DFT results

[r²SCAN+rVV10] wurtzite CdSe (P63mc), In on Cd's site: nearest-neighbour In–Se distance, charge state +1 = 2.59 Å, distance of the In atom from the lattice site, charge +1 = 0.01 Å